{"compound": "monoclinic ZrSiO₄ (zirconium silicate)", "space_group": "C2/c, No. 15", "method": "PBEsol", "remark": "doubtful: it relaxed to a cell whose proportions differ from the given one's by over 8%", "calculated electronic band gap [eV]": 4.25, "expt.": "ZrSiO4 (phase not stated): band gap 6.5 eV"}
{"compound": "triclinic BaSr₂CrF₈", "space_group": "P1̄, No. 2", "method": "HSE06", "calculated electronic band gap [eV]": 4.67}
{"compound": "tetragonal BeZnGe₂As₄", "space_group": "I4̄, No. 82", "method": "WC", "calculated electronic band gap [eV]": 0.53}
{"compound": "tetragonal Mo₈Rh₄Al₃Ni", "space_group": "I4/mmm, No. 139", "method": "HSE06", "calculated electronic band gap [eV]": 0.00}
{"compound": "La3Ni7Cu2", "space_group": "C2/m", "method": "r2SCAN+rVV10", "calculated electronic band gap [eV]": 0.00}
{"compound": "tetragonal IrCoNi₂Al₄(100) surface", "space_group": "I4mm, No. 107", "system": "t_film = 6.0 Å", "method": "HSE06", "calculated electronic band gap [eV]": 0.00}
{"compound": "hexagonal Ni₂Sn₃(0001) surface", "space_group": "P6₃/mmc, No. 194", "system": "t_film = 6.2 Å", "method": "PBEsol", "calculated electronic band gap [eV]": 0.00}
{"compound": "rhombohedral TaTiV₃W", "space_group": "R3m, No. 160", "method": "HSE06", "calculated electronic band gap [eV]": 0.00}
{"compound": "monoclinic Ba₂BiSbO₆(010) surface", "space_group": "C2/m, No. 12", "system": "t_film = 12.0 Å", "method": "HSE06", "calculated electronic band gap [eV]": 2.70}
{"compound": "monoclinic Al₂PN(010) surface", "space_group": "Cm, No. 8", "system": "t_film = 15.6 Å", "method": "r2SCAN", "calculated electronic band gap [eV]": 2.78}
{"compound": "orthorhombic LaIrIn₄(001) surface", "space_group": "Pmma, No. 51", "system": "t_film = 7.4 Å", "method": "HSE06", "calculated electronic band gap [eV]": 0.00}
{"compound": "Ag2GaBS4", "space_group": "C2", "method": "PBEsol+D3(BJ)", "calculated electronic band gap [eV]": 1.72}
{"compound": "orthorhombic In₂SnTeO₈(010) surface", "space_group": "Cmmm, No. 65", "system": "t_film = 10.5 Å", "method": "HSE06", "calculated electronic band gap [eV]": 2.67}
{"compound": "Sr3PbO4", "space_group": "Pm-3m", "method": "r2SCAN", "calculated electronic band gap [eV]": 1.85}
{"compound": "monoclinic HfTi₄MoN₆", "space_group": "C2/m, No. 12", "method": "HSE06", "calculated electronic band gap [eV]": 0.00}
{"compound": "orthorhombic RuN₂ (ruthenium dinitride)", "space_group": "Pnnm, No. 58", "system": "(100) surface, t_film = 10.2 Å", "method": "r2SCAN", "calculated electronic band gap [eV]": 0.00}
{"compound": "tetragonal Rh₂CuAl₃(101) surface", "space_group": "P4/mmm, No. 123", "system": "t_film = 11.2 Å", "method": "PBEsol", "calculated electronic band gap [eV]": 0.00}
{"compound": "tetragonal Zr₃PdZn₂(101) surface", "space_group": "P4/mmm, No. 123", "system": "t_film = 12.5 Å", "method": "PBEsol", "calculated electronic band gap [eV]": 0.00}
{"compound": "rhombohedral CaPd₂NiGa₄", "space_group": "R3̄m, No. 166", "method": "HSE06", "calculated electronic band gap [eV]": 0.00}
{"compound": "orthorhombic ScTaO₄ (scandium tantalate)", "space_group": "Pnc2, No. 30", "method": "HSE06", "calculated electronic band gap [eV]": 5.23}
{"compound": "rhombohedral VTe₂H", "space_group": "R3m, No. 160", "system": "2D form, 1-layer slab", "method": "HISS", "calculated electronic band gap [eV]": 1.71}
{"compound": "WMo2Al", "space_group": "P42/mmc", "method": "LAK", "calculated electronic band gap [eV]": 0.00}
{"compound": "monoclinic GaAlSSe₂", "space_group": "Cc, No. 9", "method": "HSE06", "calculated electronic band gap [eV]": 3.23}
{"compound": "tetragonal Pb₄SnTe₅(100) surface", "space_group": "I4/mmm, No. 139", "system": "t_film = 6.8 Å", "method": "HSE06", "calculated electronic band gap [eV]": 0.00, "expt.": "Pb0.8Sn0.2Te (alloy, Fm-3m): band gap 0.21 eV (300 K, p-type, near-surface region, from extrapolation of capacitance curve, electrolyte capacitance-voltage)"}
{"compound": "tetragonal Zr₄AuGe(101) surface", "space_group": "P4/mcc, No. 124", "system": "t_film = 8.4 Å", "method": "HSE06", "calculated electronic band gap [eV]": 0.00}
{"compound": "hexagonal Ta₄C₂SbAs", "space_group": "P6̄m2, No. 187", "method": "HSE06", "calculated electronic band gap [eV]": 0.00}
{"compound": "MnSeF", "space_group": "P3m1", "system": "sheet, 1 layer", "method": "HSE06", "calculated electronic band gap [eV]": 0.00}
{"compound": "SrPtGa3", "space_group": "I4mm", "system": "(100) surface, 8.7 Å film", "method": "HSE06", "calculated electronic band gap [eV]": 0.00}
{"compound": "GaS2", "space_group": "P-1", "system": "sheet, 3 layers", "method": "HISS", "calculated electronic band gap [eV]": 2.66}
{"compound": "monoclinic Ti₈Ir₂Ga(100) surface", "space_group": "C2/m, No. 12", "system": "t_film = 11.3 Å", "method": "PBEsol", "calculated electronic band gap [eV]": 0.00}
{"compound": "hexagonal BaIrO₃ (barium iridate)", "space_group": "P6₃mc, No. 186", "system": "(112̄0) surface, t_film = 11.4 Å", "method": "HISS", "calculated electronic band gap [eV]": 0.00, "expt.": "bulk BaIrO3 (9R, C2/m): optical gap 0.15 eV (single crystal, approximate, gap opening below the 180 K magnetic transition)"}
{"compound": "tetragonal TaMo₂(110) surface", "space_group": "P4/mmm, No. 123", "system": "t_film = 4.5 Å", "method": "r2SCAN+SOC", "calculated electronic band gap [eV]": 0.00}